First-principles data

r2SCANh gives SrZn$_{13}$S$_{14}$ [No. 143] a density of 4.01 g/cm³ and an energy above competing phases of 47 meV/atom.
HSE06 gives TlNdP$_2$S$_7$ [No. 14] (remark: 4f levels left out) a theoretical band gap of 3.35 eV.